Computed values

Mg3Zn5S7Se (space group P3m1, no. 156) / MACE-MPA-0 (machine-learned potential) / formation energy: -1.0 eV per atom